Compound	Symmetry	System	Theory	Computed E_gap [eV]
PdCl2	Pa-3	-	hybrid DFT (HSE06)	0.00
Cd3SnSe4	I-42m	-	PBE0-1/3	2.65
Sc6Sn2As	P-62m	-	HSEsol	0.00
ordered InMo0.5W0.5N3	R3	-	hybrid DFT (HSE06)	2.22
CsCl-type TaRu	-	-	LAK	0.00
InAl5N6	P3m1	-	GW (G₀W₀@PBE)	2.70
ordered SrNiSn0.5Si1.5	Cm	-	DFT (r2SCAN)	0.00
Hf3Se4Te2	C2/m	P = 2 GPa	HSE06+D3(BJ)	0.28
Mg6TeSe5	C2/m	-	hybrid DFT (HSE06)	1.71
IrAuS4	P2/m	-	AM05	0.44
EuHCl	P4/nmm	-	PBEsol+U	1.88
C14N2H6SeO	P1	-	PBEsol+D3(BJ)	1.79
C10H6O6	C2/c	-	HSE06+D3	3.49
ZrTaSn2Te8	P2/m	-	rev-vdW-DF2	0.00
AgBiF4	Pmn21	-	HSE06@PBE	4.01
C6H9FO4	P212121	P = 4 GPa	revM06	7.97
Al4NbGa3	I4/mmm	-	PBEsol+DMFT	0.00
ZnTiGa2	P4/mmm	same cell size and shape as MgTiGa2	DFT-PBEsol	0.00
MgY2SiO6	R-3	-	MN12-SX	7.20
ZrGe5P8	I-4	-	hybrid DFT (HSE06)	0.00
ZrAs2O6F2	P-3m1	-	r2SCAN+D3(BJ)	4.43
AsOFCl2	P21/c	on the lattice of POFCl2	HSE06+D3(BJ)	4.79
SnSeTe	I212121	on the lattice of GeSeTe	DFT (r2SCAN)	0.70
Ca2Ir4ZnPb3	P-4m2	-	r2SCAN+rVV10	0.00